DFT results

crystal  symmetry  functional  remark  result
trigonal La2O3(0001)/hexagonal Sr3GaN3(0001) junction  -  r2SCAN+rVV10  -  work of separation 1.00 J/m²; shortest distance across 2.23 Å; interface dipole 0.928 eV
KBr(110)/Pt(001) interface  -  r2SCAN+rVV10 with HSE06 band edges  -  electron barrier 2.65 eV
hexagonal AlN(10-10) on cubic BN(111)B, lattice match 3  -  r2SCAN+rVV10 with HSE06 band edges  -  valence offset (film less substrate) -1.65 eV; conduction offset (film less substrate) -1.79 eV
orthorhombic ZrSi2(010)/cubic ZnS(100) junction, lattice match 2  -  r2SCAN+rVV10  this method failed a lab check: work of separation  work of separation 1.72 J/m²
AlAs/GaAs0.3125Sb0.6875 heterojunction grown on In0.25Ga0.75As(110)  -  HSE06 + SOC  -  electron barrier from the first layer into the second -0.0785 eV; calculated first layer's gap 1.92 eV
film of TiN on CdSe(0001)  -  r2SCAN meta-GGA  -  interface energy 1.26 J/m²
hexagonal K3Sb(10-10)/cubic RbH(110) junction, lattice match 3  -  r2SCAN+rVV10  -  work of separation 0.297 J/m²; shortest distance across 2.66 Å; interface dipole 0.481 eV
orthorhombic Zr3AlN(001)/SiC(110) (F-43m) junction  -  r2SCAN+rVV10  -  shortest distance across 1.98 Å; interface dipole -1.31 eV
Si0.25Ge0.75/Si heterojunction grown on Si0.75Ge0.25(001)  -  HSE06 + SOC  -  electron barrier from the first layer into the second -0.428 eV; hole barrier from the first layer into the second 0.661 eV; calculated first layer's gap 0.728 eV; calculated second layer's gap 0.961 eV
NbP  I41md  r2SCAN meta-GGA  -  formation energy -1.11 eV/atom
cubic LiF(100) on hexagonal Si3N4(10-10)  -  r2SCAN+rVV10 with HSE06 band edges  -  valence offset (film less substrate) -4.95 eV; conduction offset (film less substrate) 1.11 eV
Si0.09375Ge0.90625/Si0.71875Ge0.28125 heterojunction grown on Si0.75Ge0.25(001)  -  HSE06 + SOC  -  electron barrier from the first layer into the second -0.272 eV; hole barrier from the first layer into the second 0.654 eV; calculated first layer's gap 0.634 eV; calculated second layer's gap 1.02 eV
amorphous Al0.5Y0.5O0.91N0.39 on top of 4H-SiC  -  r2SCAN with hybrid band edges  a learned potential made the glass  hole barrier 1.08 eV
hexagonal ZnO(0001)A on monoclinic Ag2SiS3(10-1)  -  r2SCAN+rVV10 with HSE06 band edges  -  valence offset (film less substrate) -1.13 eV; conduction offset (film less substrate) -1.12 eV
hexagonal AlN(11-20) contacted by cubic Ir2P(110)  -  r2SCAN+rVV10 with HSE06 band edges  this method failed a lab check: a barrier's change between two metals on one substrate  electron barrier 3.03 eV; hole barrier 2.61 eV
single-layer MoTe2/Mo(111) interface  -  r2SCAN+rVV10  -  unrelaxed work of separation 1.63 J/m²; spacing 2.13 Å; work function of the contact 4.05 eV; change of vacuum level on adding the sheet 0.187 eV
cubic ZnS(100)/SiO2(001) (P43212) junction  -  r2SCAN+rVV10  -  shortest distance across 2.01 Å
Ga2Ir3Zn  #123  DFT (PBEsol)  -  formation energy -0.37 eV/atom
P42/mnm ZnF2(110) on C2/c Lu2SiO5(10-1)  -  r2SCAN+rVV10 with HSE06 band edges  -  valence offset (film less substrate) -1.29 eV; conduction offset (film less substrate) -1.65 eV
P6322 Ni3N(11-21) on P-1 In4Sn3O12(001)  -  r2SCAN+rVV10  this method failed a lab check: work of separation  work of separation 2.05 J/m²
P6/mmm TaB2(10-11) on I-42d CuAlTe2(110)  -  r2SCAN+rVV10 with HSE06 band edges  this method failed a lab check: a barrier's change between two metals on one substrate  electron barrier 1.37 eV; hole barrier 0.742 eV
β-Ga2O3/β-Al0.75Ga1.25O3 heterojunction grown on β-AlGaO3(010)  -  a dielectric-dependent hybrid + SOC  this method failed a lab check: barrier for holes  hole barrier from the first layer into the second -0.00984 eV
Sc6ON2  P-3m1  r2SCAN meta-GGA  -  net magnetic moment 0.00 μB/atom
cubic CdF2(111)/monoclinic PrNbO4(110) junction, lattice match 2  -  r2SCAN+rVV10  -  work of separation 1.06 J/m²; shortest distance across 2.22 Å; interface dipole 0.824 eV
cubic Ge(110) on cubic Gd2Ti2O7(110)  -  r2SCAN+rVV10 with HSE06 band edges  4f levels left out  valence offset (film less substrate) 3.63 eV; conduction offset (film less substrate) -0.188 eV
Ta7C6Bi2  P-3m1  r2SCAN meta-GGA  -  net magnetic moment 0.00 μB/atom
In0.375Ga0.625As0.875Sb0.125/Al0.6875Ga0.3125As0.5625Sb0.4375 heterojunction grown on In0.9375Ga0.0625P(001)  -  HSE06 + SOC  -  electron barrier from the first layer into the second 0.890 eV; hole barrier from the first layer into the second 0.118 eV; calculated first layer's gap 0.533 eV; calculated second layer's gap 1.54 eV
ZnTe/MgS on MgS0.3125Se0.6875(110)  -  HSE06 + SOC  -  electron barrier from the first layer into the second -0.320 eV; hole barrier from the first layer into the second 2.57 eV; calculated first layer's gap 1.80 eV; calculated second layer's gap 4.05 eV
InAs/Al0.75Ga0.25Sb heterojunction grown on In0.875Al0.125As(001)  -  HSE06 + SOC  -  electron barrier from the first layer into the second 1.27 eV; hole barrier from the first layer into the second -0.353 eV; calculated first layer's gap 0.308 eV; calculated second layer's gap 1.23 eV
cubic CoAl(110)/cubic CaO(100) junction  -  r2SCAN+rVV10  -  shortest distance across 1.92 Å; interface dipole 2.62 eV
Al0.1875Ga0.8125N/In0.0625Al0.125Ga0.8125N on Al0.1875Ga0.8125N(0001)  -  HSE06 + SOC  -  electron barrier from the first layer into the second -0.277 eV; calculated first layer's gap 3.60 eV; calculated second layer's gap 3.19 eV
SnS2/phosphorene bilayer  -  r2SCAN+rVV10  unreliable, as it has next to no gap  binding energy 15.6 meV/Å²; spacing 3.40 Å; interface dipole 0.113 eV